First-principles data

Ge13C (I-4m2, tetragonal), +1% biaxial strain in the (001) plane
functional: PET-OMAD-S (machine-learned potential)
strain energy: 1.469 meV/atom
average in-plane stress (tensile positive): 1.125 GPa